DFT results

- β-Si3N4 [P63/m], N on Si's site, charge -2, spin 1/2, about C1 symmetry, nucleus: N with 2 N at 1.42 to 1.43 Å, part of the defect and with the most spin: DFT-HSE06 ¹⁴N principal hyperfine coupling constant (smallest in magnitude) -0.77 MHz, principal component of A(¹⁴N) with the second-largest magnitude 0.91 MHz, ¹⁴N HFC tensor principal value of greatest magnitude 119 MHz, core polarisation term of the ¹⁴N isotropic HFCC -38.9 MHz
- baddeleyite-type HfO2, vacancy–C defect pair (v_O–C_O), charge +4, at a 4-fold site of O and a 3-fold site of O, C1 symmetry, local vibrational mode: the only one: DFT-r2SCAN (remark: its lab check passed, but had no case like this) ν_harm 929 1/cm, harmonic frequency with ¹³C substituted for ¹²C at the defect C atom 902 1/cm